First-principles data

According to r²SCAN, H at an interstitial site in low-density amorphous InGaZnO4, ρ = 5.53 g cm⁻³ (O-In1Zn2 sites, averaged) (remark: a learned potential made the glass; not checked against measurements) has an energy relative to the average O site, charge +1 of -0.51 eV.